Calculated properties

Calculations on the (51-2) facet of copper gold scandium oxide Cu4AuSc5O10 in C2/m with r2SCAN meta-GGA yield an ionisation potential from a semi-local functional of 4.80 eV and a χ (semilocal DFT) of 2.39 eV.
With r²SCAN+rVV10, we obtain for the (100) facet of ZrP2S6 in P42/m an ionisation potential from a semi-local functional of 6.27 eV and a χ (semilocal DFT) of 4.38 eV.
Calculations on the (001) facet of indium tin fluoride InSnF3 in P4/nmm (against: Si) with r²SCAN+rVV10 yield an ionisation potential from a semi-local functional of 5.94 eV and a χ (semilocal DFT) of 2.54 eV.
Calculations on the (110) facet of ZnInIO6 in P42nm with r²SCAN+rVV10 yield an ionisation potential from a semi-local functional of 8.55 eV and a χ (semilocal DFT) of 7.04 eV.
Calculations on the (0001) facet of β-ZrNCl with r²SCAN+rVV10 yield an ionisation potential from a semi-local functional of 6.84 eV and a χ (semilocal DFT) of 4.78 eV.
Calculations on the (101) surface of HgSeSO7 in P21 with r2SCAN meta-GGA yield an ionisation potential from a semi-local functional of 9.27 eV and a χ (semilocal DFT) of 6.73 eV.
With r²SCAN+rVV10, we obtain for the (001) facet of Nb2WO6(SeO4)2 in C2 an ionisation potential from a semi-local functional of 8.73 eV and a χ (semilocal DFT) of 5.51 eV.
Calculations on the (01-12) surface of TlGaF6 in R-3 (atoms: as cut) with r²SCAN+rVV10 yield an ionisation potential from a semi-local functional of 11.18 eV and a χ (semilocal DFT) of 7.82 eV.
With r²SCAN+rVV10, we obtain for the (100) facet of NbO(AsO4) in C2 an ionisation potential from a semi-local functional of 9.09 eV and a χ (semilocal DFT) of 5.55 eV.
With r²SCAN+rVV10, we obtain for the (110) surface of chalcopyrite CuGaS2 in I-42d an ionisation potential from a semi-local functional of 5.38 eV and a χ (semilocal DFT) of 3.97 eV.
With r²SCAN+rVV10, we obtain for the (10-1) facet of beryllium gallium iodide BeGa2I4 in P21 (against: Si) an ionisation potential from a semi-local functional of 5.60 eV and a χ (semilocal DFT) of 3.00 eV.
Calculations on the (010) facet of Li2SnPoO6 in Pnn2 with r²SCAN+rVV10 yield an ionisation potential from a semi-local functional of 8.19 eV and a χ (semilocal DFT) of 6.54 eV.
Calculations on the (0001) facet of PbMgGe2Cl14 in P-31c (against: Si) with r²SCAN+rVV10 yield an ionisation potential from a semi-local functional of 8.35 eV and a χ (semilocal DFT) of 6.28 eV.
Calculations on the (0001) surface of PbBiSbO6 in P312 with r²SCAN+rVV10 yield an ionisation potential from a semi-local functional of 5.61 eV and a χ (semilocal DFT) of 3.77 eV.
Calculations on the (10-11) facet of lithium lead chloride Li2PbCl6 in P-31m (atoms: as cut) with r²SCAN+rVV10 yield an ionisation potential from a semi-local functional of 8.03 eV and a χ (semilocal DFT) of 6.99 eV.
With r²SCAN+rVV10, we obtain for the (0001) facet of SnP2S6 in R3 an ionisation potential from a semi-local functional of 6.49 eV and a χ (semilocal DFT) of 5.04 eV.
With r²SCAN+rVV10, we obtain for the (0001) facet of palladium hafnium sulfide PdHf2S6 in P-3m1 (against: water) an ionisation potential from a semi-local functional of 6.13 eV and a χ (semilocal DFT) of 5.23 eV.
Calculations on the (0001) facet of PbAsO3Cl in R-3 with r²SCAN+rVV10 yield an ionisation potential from a semi-local functional of 7.59 eV and a χ (semilocal DFT) of 4.02 eV.
With r²SCAN+rVV10, we obtain for the (10-1) facet of BiInP2S6 in P21 an ionisation potential from a semi-local functional of 5.52 eV and a χ (semilocal DFT) of 3.91 eV.
With r²SCAN+rVV10, we obtain for the (100) facet of HfO(TeO3) in P21/c an ionisation potential from a semi-local functional of 5.81 eV and a χ (semilocal DFT) of 1.83 eV.
Calculations on the (001) facet of TlAl3P2S2 in I-4m2 with r²SCAN+rVV10 yield an ionisation potential from a semi-local functional of 4.18 eV and a χ (semilocal DFT) of 2.11 eV.
Calculations on the (100) facet of lead tin iodide PbSnI4 in C2/m with r²SCAN+rVV10 yield an ionisation potential from a semi-local functional of 5.99 eV and a χ (semilocal DFT) of 3.77 eV.
With r²SCAN+rVV10, we obtain for the (102) facet of defect chalcopyrite HgGa2Te4 an ionisation potential from a semi-local functional of 5.51 eV and a χ (semilocal DFT) of 4.36 eV.
Calculations on the (0001) facet of cesium lead chloride CsPb2Cl9 in P63/mmc with r²SCAN+rVV10 yield an ionisation potential from a semi-local functional of 8.34 eV and a χ (semilocal DFT) of 6.97 eV.
With r²SCAN+rVV10, we obtain for the (100) facet of CrUO5(SO4) in P-1 an ionisation potential from a semi-local functional of 8.96 eV and a χ (semilocal DFT) of 6.58 eV.
Calculations on the (0001) facet of ScGaSeS2 in P-3m1 with r²SCAN+rVV10 yield an ionisation potential from a semi-local functional of 7.50 eV and a χ (semilocal DFT) of 5.92 eV.
With r²SCAN+rVV10, we obtain for the (0001) facet of lead bismuth oxide PbBi2O6 in P-31m an ionisation potential from a semi-local functional of 5.75 eV and a χ (semilocal DFT) of 5.05 eV.
Calculations on the (110) facet of c-BN with r²SCAN+rVV10 yield an ionisation potential from a semi-local functional of 7.26 eV and a χ (semilocal DFT) of 2.27 eV. In the lab, BN (cubic, F-43m) shows an electron affinity of -0.3 eV.
With r²SCAN+rVV10, we obtain for the (001) facet of rubidium indium oxide Rb4In2O3 in C2/m an ionisation potential from a semi-local functional of 2.47 eV and a χ (semilocal DFT) of 1.64 eV.
With r²SCAN+rVV10, we obtain for the (10-11) surface of HgZn2F6 in P-31m an ionisation potential from a semi-local functional of 8.39 eV and a χ (semilocal DFT) of 5.90 eV.
Calculations on the (1-10) facet of vanadium molybdenum oxide V2Mo2O11 in P-1 with r²SCAN+rVV10 yield an ionisation potential from a semi-local functional of 8.11 eV and a χ (semilocal DFT) of 6.46 eV.
Calculations on the (010) surface of MoO3 in Ama2 with r²SCAN+rVV10 yield an ionisation potential from a semi-local functional of 8.77 eV and a χ (semilocal DFT) of 6.93 eV. When MoO3 (Pnma) is measured, the ionisation energy is 9.5 eV and the electron affinity is 6.4 eV.